Computed values

Task: estimate the r2SCAN result for Al₂CuZr₅ in Pbam.
Answer: intraband plasma frequency 2.16 eV, vF,rms 2.03 ×10⁵ m/s, ρ0λ product 23.0 ×10⁻¹⁶ Ω m², smallest principal plasma frequency 1.86 eV, maximum plasma energy ħω_p 2.42 eV and ρλ along the most favorable axis 19.0 ×10⁻¹⁶ Ω m²

Task: estimate the r2SCAN result for RhCo in P4/mmm.
Answer: enthalpy of formation 0.02 eV atom⁻¹

Task: estimate the r2SCAN result for KBeMnS3 in Cmcm.
Answer: electron effective mass along the a axis 0.45 m_0, electron effective mass me* along the b direction 14 m_0 and electron m* (∥ c) 45 m_0

Task: estimate the r2SCAN result for SnInPt₂Sr in P4/nmm.
Answer: number of electrons in occupied 5d states per Pt atom 9.2, occupied Pt 5d band centre relative to EF -3.26 eV, number of electrons in occupied 5s states per In atom 1.3, occupied In 5s band centre relative to EF -5.73 eV, number of electrons in occupied 5p states per In atom 2.2 and occupied In 5p band centre relative to EF -3.12 eV